Relaxed structures from a DFT study of interstitial Ru at the 30° Shockley partial in Si (Fd-3m)

They can include metastable forms and reference structures, such as a clean host or a free molecule. Learned potentials proposed many of the starting structures, and made any amorphous part.

The defect in the dipole's cell (RuSi576), relaxed in r2SCAN:
577
Lattice="20.5541 -18.8822 0.9265 19.5229 18.8822 -0.7957 0 0 15.3992" pbc="T T T"
Si 11.984 6.645 -0.264
Si 11.992 9.025 -0.307
Si 27.565 9.835 -0.274
Si 25.381 6.689 -0.181
Si 25.359 9.034 -0.19
Si 14.234 9.802 -0.198
Si 14.26 12.168 -0.178
Si 16.552 3.53 -0.079
Si 23.222 3.534 -0.071
Si 16.502 5.886 -0.145
Si 23.175 5.887 -0.123
Si 18.726 6.667 -0.118
Si 18.708 9.023 -0.135
Si 20.931 9.807 -0.133
Si 20.939 12.164 -0.106
Si 16.5 12.95 -0.113
Si 23.158 12.952 -0.133
Si 23.193 15.308 -0.068
Si 21.018 2.741 -0.042
Si 16.558 15.311 -0.041
Si 18.799 16.106 -0.019
Si 12.382 -0.409 0.142
Si 18.93 -0.396 0.095
Si 14.554 0.389 0.074
Si 21.138 0.388 0.083
Si 19.056 -2.748 0.188
Si 12.424 -2.776 0.265
Si 25.77 -2.735 0.273
Si 28.094 -6.66 0.416
Si 10.289 -6.029 0.429
Si 10.285 -3.721 0.432
Si 30.326 -5.828 0.526
Si 30.327 -3.428 0.488
Si 8.048 -6.717 0.551
Si 5.876 -2.769 0.667
Si 32.623 -2.761 0.81
Si 5.951 -0.389 0.844
Si 3.786 0.411 0.935
Si 32.985 -0.434 1.137
Si 39.543 -0.407 1.066
Si 37.349 0.396 1.115
Si 4.06 2.765 1.158
Si 6.329 3.529 1.241
Si 6.375 5.893 1.32
Si 33.116 3.618 1.381
Si 33.149 5.956 1.442
Si 30.904 2.924 1.498
Si 8.624 6.644 1.522
Si 31.014 0.614 1.636
Si 28.696 6.734 1.586
Si 28.688 9.072 1.625
Si 10.874 9.836 1.59
Si 9.186 -0.622 1.714
Si 10.95 2.693 1.682
Si 13.137 5.877 1.687
Si 26.499 5.915 1.732
Si 15.358 9.026 1.741
Si 24.35 2.753 1.849
Si 13.174 3.514 1.766
Si 26.535 3.57 1.778
Si 19.845 5.881 1.815
Si 15.368 6.664 1.763
Si 22.062 6.665 1.803
Si 22.038 9.018 1.788
Si 17.59 9.808 1.786
Si 24.253 9.803 1.75
Si 17.606 12.167 1.814
Si 24.254 12.152 1.774
Si 19.836 12.953 1.828
Si 28.939 -0.338 1.924
Si 17.684 2.743 1.868
Si 19.9 3.526 1.874
Si 19.886 15.31 1.898
Si 22.111 16.108 1.88
Si 15.603 -0.399 2.046
Si 22.31 -0.394 2.001
Si 11.247 0.368 2.038
Si 17.81 0.391 2.012
Si 24.525 0.404 1.964
Si 17.954 -16.115 2.08
Si 20.182 -15.319 2.069
Si 20.236 -12.962 2.143
Si 20.19 -3.529 2.12
Si 15.73 -2.752 2.13
Si 22.41 -2.748 2.133
Si 22.467 -12.177 2.164
Si 15.832 -12.146 2.183
Si 15.828 -9.798 2.218
Si 22.488 -9.817 2.197
Si 18.043 -9.018 2.186
Si 24.721 -9.037 2.249
Si 18.022 -6.666 2.178
Si 24.717 -6.672 2.23
Si 13.574 -5.9 2.238
Si 20.24 -5.884 2.173
Si 13.53 -3.548 2.191
Si 26.924 -3.515 2.239
Si 11.39 -9.055 2.336
Si 26.951 -5.883 2.312
Si 9.17 -2.881 2.324
Si 29.2 -9.857 2.41
Si 11.377 -6.718 2.364
Si 29.147 -2.676 2.369
Si 31.447 -6.663 2.482
Si 6.941 -5.95 2.495
Si 6.96 -3.613 2.542
Si 33.7 -5.921 2.666
Si 33.744 -3.56 2.74
Si 7.255 0.367 2.693
Si 36.004 -2.773 2.816
Si 2.716 -0.406 2.854
Si 0.525 0.399 2.904
Si 36.238 -0.411 3.028
Si 34.054 0.398 3.103
Si 7.476 2.706 3.15
Si 34.16 2.771 3.275
Ru 29.785 1.586 3.373
Si 32.081 6.753 3.396
Si 9.747 3.431 3.538
Si 29.728 3.859 3.482
Si 9.752 5.822 3.482
Si 29.836 6.127 3.53
Si 11.992 9.025 3.542
Si 11.988 6.644 3.584
Si 27.579 9.82 3.579
Si 14.32 2.735 3.732
Si 27.599 2.836 3.722
Si 16.496 5.881 3.704
Si 23.184 5.883 3.725
Si 18.722 6.664 3.731
Si 25.394 6.676 3.675
Si 18.707 9.022 3.713
Si 25.368 9.026 3.665
Si 14.231 9.807 3.656
Si 20.93 9.808 3.715
Si 14.253 12.175 3.681
Si 20.945 12.165 3.741
Si 16.493 12.953 3.74
Si 23.166 12.954 3.714
Si 21.034 2.743 3.807
Si 16.546 3.524 3.771
Si 23.242 3.529 3.78
Si 16.544 15.314 3.815
Si 23.214 15.311 3.776
Si 18.784 16.106 3.835
Si 18.969 -0.394 3.926
Si 25.652 -0.382 3.912
Si 21.175 0.39 3.909
Si 21.269 -16.116 3.986
Si 16.857 -15.319 4.024
Si 23.512 -15.322 4.016
Si 19.065 -2.746 4.033
Si 12.23 -0.427 4.047
Si 14.443 0.386 3.952
Si 27.868 0.386 4.046
Si 16.907 -12.96 4.095
Si 23.571 -12.964 4.092
Si 19.129 -12.174 4.076
Si 19.144 -9.815 4.109
Si 21.369 -9.032 4.118
Si 21.356 -6.673 4.106
Si 16.911 -5.884 4.104
Si 23.585 -5.893 4.14
Si 16.856 -3.533 4.054
Si 23.544 -3.532 4.08
Si 12.418 -2.773 4.122
Si 25.774 -2.745 4.131
Si 25.815 -12.191 4.161
Si 12.524 -9.804 4.232
Si 25.841 -9.824 4.187
Si 14.727 -9.011 4.155
Si 14.701 -6.666 4.151
Si 28.082 -9.047 4.307
Si 28.089 -6.668 4.266
Si 10.246 -5.91 4.287
Si 10.226 -3.549 4.296
Si 8.045 -6.717 4.402
Si 30.327 -5.852 4.375
Si 30.337 -3.463 4.351
Si 5.917 -2.788 4.509
Si 6.131 -0.427 4.631
Si 32.626 -2.767 4.667
Si 3.923 0.392 4.738
Si 39.479 -0.407 4.941
Si 32.933 -0.434 5
Si 37.281 0.395 5.002
Si 4.079 2.756 4.996
Si 30.834 0.498 5.146
Si 6.343 3.519 5.075
Si 33.072 3.601 5.214
Si 6.383 5.886 5.161
Si 33.129 5.941 5.311
Si 30.876 2.805 5.387
Si 8.629 6.641 5.368
Si 10.875 9.832 5.442
Si 10.923 2.68 5.546
Si 13.128 5.866 5.539
Si 28.694 6.736 5.503
Si 28.686 9.072 5.498
Si 13.16 3.499 5.62
Si 26.501 5.9 5.6
Si 15.362 6.656 5.613
Si 22.063 6.664 5.648
Si 15.357 9.018 5.589
Si 22.038 9.017 5.635
Si 17.589 9.803 5.634
Si 24.252 9.801 5.598
Si 24.249 12.149 5.626
Si 17.688 2.744 5.712
Si 24.345 2.742 5.719
Si 19.903 3.526 5.719
Si 26.536 3.546 5.672
Si 19.847 5.88 5.661
Si 17.61 12.163 5.658
Si 19.839 12.952 5.673
Si 19.893 15.31 5.738
Si 22.12 16.109 5.718
Si 15.638 -0.4 5.849
Si 17.835 0.392 5.829
Si 24.494 0.388 5.827
Si 17.935 -16.118 5.934
Si 20.167 -15.322 5.922
Si 22.283 -0.402 5.853
Si 20.226 -12.965 5.994
Si 15.817 -12.161 6.038
Si 22.457 -12.181 6.016
Si 22.478 -9.824 6.047
Si 18.036 -9.027 6.039
Si 18.016 -6.673 6.032
Si 20.234 -5.891 6.025
Si 13.537 -3.552 6.04
Si 20.182 -3.536 5.971
Si 15.735 -2.753 5.971
Si 22.4 -2.755 5.982
Si 28.924 -0.52 6.002
Si 11.094 0.349 5.987
Si 15.82 -9.809 6.072
Si 24.711 -9.05 6.1
Si 24.702 -6.692 6.082
Si 13.579 -5.904 6.081
Si 26.898 -3.563 6.099
Si 11.39 -9.061 6.165
Si 11.38 -6.725 6.166
Si 26.933 -5.918 6.167
Si 29.2 -9.859 6.26
Si 31.445 -6.67 6.339
Si 6.935 -5.953 6.349
Si 9.145 -2.87 6.302
Si 29.142 -2.824 6.254
Si 6.943 -3.617 6.42
Si 33.692 -5.911 6.529
Si 33.732 -3.545 6.61
Si 2.772 -0.403 6.646
Si 7.095 0.396 6.644
Si 35.991 -2.768 6.676
Si 0.576 0.398 6.706
Si 36.144 -0.401 6.918
Si 9.144 -0.618 6.958
Si 33.93 0.409 7.006
Si 7.448 2.725 7.019
Si 34.124 2.775 7.126
Si 9.745 5.827 7.336
Si 32.019 6.715 7.258
Si 9.733 3.44 7.394
Si 29.808 3.561 7.36
Si 29.814 5.917 7.386
Si 11.985 6.643 7.436
Si 11.994 9.021 7.393
Si 27.564 9.835 7.429
Si 25.382 6.681 7.525
Si 25.36 9.028 7.515
Si 14.234 9.801 7.503
Si 14.261 12.167 7.525
Si 14.333 2.735 7.578
Si 27.639 2.745 7.587
Si 16.553 3.529 7.618
Si 23.223 3.528 7.633
Si 16.502 5.884 7.552
Si 23.175 5.882 7.575
Si 18.726 6.665 7.578
Si 18.708 9.022 7.562
Si 20.93 9.807 7.564
Si 20.94 12.163 7.591
Si 16.501 12.948 7.584
Si 23.158 12.952 7.563
Si 23.194 15.308 7.628
Si 21.018 2.739 7.659
Si 16.56 15.308 7.654
Si 18.801 16.105 7.678
Si 21.279 -16.117 7.826
Si 12.383 -0.409 7.841
Si 18.93 -0.398 7.781
Si 25.582 -0.416 7.782
Si 14.556 0.389 7.77
Si 21.14 0.385 7.761
Si 27.767 0.395 7.794
Si 16.834 -15.323 7.874
Si 23.521 -15.326 7.854
Si 16.9 -12.965 7.95
Si 23.575 -12.968 7.935
Si 19.124 -12.179 7.928
Si 16.844 -3.537 7.906
Si 23.525 -3.547 7.93
Si 19.054 -2.752 7.883
Si 25.819 -12.2 8.006
Si 19.14 -9.821 7.96
Si 25.84 -9.833 8.036
Si 14.705 -9.033 8.007
Si 21.364 -9.038 7.969
Si 14.683 -6.682 8.004
Si 21.35 -6.681 7.958
Si 16.895 -5.891 7.956
Si 23.575 -5.904 7.991
Si 12.425 -2.776 7.964
Si 25.748 -2.766 7.981
Si 12.491 -9.819 8.085
Si 28.084 -6.68 8.123
Si 10.289 -6.03 8.13
Si 10.285 -3.722 8.132
Si 28.08 -9.057 8.16
Si 8.047 -6.717 8.249
Si 30.329 -5.886 8.247
Si 30.34 -3.513 8.223
Si 5.876 -2.767 8.364
Si 32.6 -2.732 8.536
Si 5.954 -0.388 8.538
Si 3.79 0.411 8.627
Si 39.549 -0.408 8.754
Si 37.357 0.395 8.8
Si 4.061 2.765 8.854
Si 6.33 3.528 8.94
Si 32.806 -0.381 8.955
Si 6.375 5.891 9.02
Si 33.101 3.603 9.104
Si 33.127 5.943 9.161
Si 8.625 6.64 9.224
Si 30.889 2.873 9.316
Si 28.689 6.734 9.303
Si 28.682 9.07 9.325
Si 10.88 9.819 9.299
Si 9.186 -0.62 9.414
Si 10.95 2.693 9.382
Si 13.137 5.875 9.387
Si 26.497 5.902 9.44
Si 15.36 9.021 9.439
Si 24.25 9.807 9.448
Si 13.175 3.513 9.466
Si 26.534 3.547 9.505
Si 19.843 5.88 9.512
Si 15.37 6.661 9.462
Si 22.059 6.665 9.499
Si 22.037 9.019 9.486
Si 17.591 9.805 9.484
Si 17.61 12.164 9.51
Si 24.252 12.155 9.472
Si 19.838 12.951 9.525
Si 17.68 2.742 9.566
Si 24.338 2.743 9.562
Si 19.895 3.525 9.572
Si 19.89 15.308 9.593
Si 22.114 16.109 9.576
Si 15.604 -0.4 9.742
Si 22.253 -0.405 9.7
Si 28.821 -0.393 9.735
Si 11.248 0.368 9.737
Si 17.811 0.39 9.704
Si 24.447 0.388 9.677
Si 17.948 -16.118 9.771
Si 20.177 -15.321 9.762
Si 20.234 -12.965 9.841
Si 20.176 -3.539 9.82
Si 15.729 -2.753 9.829
Si 22.392 -2.758 9.833
Si 15.815 -12.159 9.89
Si 22.465 -12.182 9.863
Si 15.818 -9.81 9.921
Si 22.483 -9.823 9.896
Si 18.035 -9.028 9.888
Si 24.716 -9.046 9.949
Si 18.014 -6.675 9.879
Si 24.705 -6.685 9.932
Si 13.572 -5.903 9.938
Si 20.23 -5.893 9.874
Si 13.53 -3.55 9.89
Si 26.899 -3.539 9.947
Si 11.385 -9.06 10.039
Si 26.937 -5.901 10.018
Si 9.17 -2.88 10.024
Si 30.885 0.617 9.96
Si 29.201 -9.862 10.114
Si 11.376 -6.722 10.064
Si 29.124 -2.724 10.05
Si 31.458 -6.688 10.196
Si 6.938 -5.944 10.191
Si 6.959 -3.608 10.239
Si 33.703 -5.916 10.367
Si 33.75 -3.55 10.439
Si 7.253 0.367 10.392
Si 36.016 -2.779 10.513
Si 2.728 -0.406 10.545
Si 0.542 0.399 10.589
Si 36.29 -0.422 10.718
Si 34.123 0.381 10.792
Si 7.475 2.706 10.849
Si 34.191 2.763 10.978
Si 32.024 6.72 11.106
Si 9.747 3.429 11.238
Si 29.785 3.725 11.207
Si 9.753 5.819 11.183
Si 29.782 6.035 11.229
Si 11.996 9.017 11.249
Si 11.99 6.639 11.288
Si 27.572 9.834 11.271
Si 14.319 2.734 11.432
Si 27.65 2.775 11.425
Si 16.497 5.88 11.404
Si 23.177 5.886 11.424
Si 18.723 6.664 11.43
Si 25.385 6.682 11.37
Si 18.707 9.021 11.412
Si 25.364 9.033 11.361
Si 14.235 9.801 11.353
Si 20.93 9.808 11.414
Si 14.261 12.168 11.373
Si 20.945 12.166 11.44
Si 16.5 12.947 11.438
Si 23.165 12.957 11.412
Si 21.021 2.742 11.508
Si 16.544 3.522 11.471
Si 23.227 3.532 11.481
Si 16.556 15.305 11.509
Si 23.213 15.313 11.475
Si 18.794 16.104 11.532
Si 18.95 -0.397 11.63
Si 25.523 -0.4 11.637
Si 21.148 0.389 11.617
Si 27.694 0.407 11.606
Si 21.273 -16.115 11.679
Si 16.876 -15.315 11.724
Si 23.515 -15.321 11.712
Si 19.057 -2.75 11.735
Si 12.232 -0.427 11.747
Si 14.447 0.385 11.651
Si 16.914 -12.958 11.796
Si 23.574 -12.962 11.79
Si 19.134 -12.173 11.775
Si 19.144 -9.816 11.809
Si 21.368 -9.034 11.818
Si 21.35 -6.678 11.807
Si 16.903 -5.891 11.805
Si 23.576 -5.899 11.841
Si 16.85 -3.539 11.755
Si 23.525 -3.543 11.78
Si 12.418 -2.772 11.821
Si 25.744 -2.748 11.83
Si 25.817 -12.189 11.861
Si 12.507 -9.831 11.933
Si 25.843 -9.822 11.888
Si 14.712 -9.026 11.855
Si 14.693 -6.677 11.851
Si 28.084 -9.045 12.009
Si 28.093 -6.666 11.968
Si 10.244 -5.908 11.985
Si 10.226 -3.548 11.995
Si 30.346 -3.459 12.029
Si 8.041 -6.707 12.098
Si 30.333 -5.848 12.073
Si 5.916 -2.788 12.209
Si 6.129 -0.427 12.333
Si 32.635 -2.74 12.358
Si 3.921 0.393 12.439
Si 30.939 0.623 12.429
Si 39.521 -0.41 12.63
Si 32.995 -0.404 12.691
Si 37.342 0.397 12.677
Si 4.078 2.757 12.696
Si 6.342 3.519 12.775
Si 33.132 3.617 12.926
Si 6.383 5.887 12.861
Si 30.926 2.888 13.034
Si 33.141 5.955 13.004
Si 8.63 6.642 13.068
Si 10.875 9.839 13.143
Si 10.923 2.679 13.247
Si 13.129 5.863 13.242
Si 28.681 6.76 13.176
Si 28.68 9.088 13.185
Si 13.16 3.497 13.321
Si 26.535 3.559 13.344
Si 26.495 5.912 13.291
Si 15.363 6.655 13.313
Si 22.061 6.667 13.349
Si 15.358 9.017 13.289
Si 22.036 9.019 13.336
Si 17.591 9.802 13.335
Si 24.249 9.807 13.295
Si 24.247 12.154 13.325
Si 28.996 -0.341 13.442
Si 17.684 2.744 13.414
Si 24.341 2.75 13.412
Si 19.897 3.527 13.421
Si 19.845 5.882 13.362
Si 17.612 12.162 13.361
Si 19.841 12.952 13.374
Si 19.894 15.309 13.441
Si 22.121 16.11 13.421
Si 17.832 0.393 13.537
Si 24.439 0.396 13.549
Si 17.962 -16.115 13.629
Si 20.186 -15.316 13.619
Si 15.636 -0.4 13.554
Si 22.247 -0.4 13.569
Si 20.238 -12.958 13.692
Si 15.827 -12.15 13.734
Si 22.467 -12.172 13.715
Si 22.488 -9.812 13.746
Si 18.04 -9.022 13.739
Si 18.016 -6.67 13.732
Si 20.233 -5.889 13.726
Si 13.536 -3.552 13.739
Si 20.179 -3.535 13.673
Si 15.735 -2.753 13.672
Si 22.395 -2.752 13.686
Si 11.093 0.349 13.687
Si 15.824 -9.802 13.77
Si 24.722 -9.033 13.8
Si 24.719 -6.669 13.78
Si 13.578 -5.903 13.78
Si 26.925 -3.508 13.786
Si 11.387 -9.058 13.861
Si 11.38 -6.723 13.864
Si 26.954 -5.877 13.861
Si 29.159 -2.679 13.873
Si 29.202 -9.857 13.96
Si 31.447 -6.659 14.038
Si 6.934 -5.951 14.05
Si 9.144 -2.869 14.002
Si 6.942 -3.616 14.121
Si 33.7 -5.917 14.215
Si 33.748 -3.554 14.286
Si 7.091 0.396 14.346
Si 36.007 -2.774 14.366
Si 2.773 -0.403 14.353
Si 0.578 0.399 14.415
Si 36.23 -0.411 14.581
Si 34.056 0.422 14.641
Si 9.143 -0.618 14.658
Si 7.446 2.724 14.719
Si 34.177 2.786 14.827
Si 32.03 6.732 14.947
Si 29.821 3.621 14.997
Si 9.745 5.827 15.035
Si 29.816 5.96 15.044
Si 9.731 3.439 15.094
Si 14.333 2.734 15.28
Si 27.659 2.787 15.258
Si 25.643 -0.384 15.44
Si 27.849 0.44 15.37
Si 21.283 -16.115 15.529
Si 16.873 -15.313 15.572
Si 23.525 -15.323 15.556
Si 16.917 -12.954 15.644
Si 23.579 -12.963 15.636
Si 19.137 -12.169 15.625
Si 16.847 -3.533 15.607
Si 23.544 -3.53 15.627
Si 25.822 -12.193 15.706
Si 19.149 -9.812 15.658
Si 25.846 -9.824 15.734
Si 14.711 -9.024 15.704
Si 21.373 -9.028 15.668
Si 14.686 -6.675 15.703
Si 21.361 -6.67 15.656
Si 16.898 -5.886 15.656
Si 23.588 -5.889 15.689
Si 12.497 -9.807 15.78
Si 28.085 -9.042 15.856
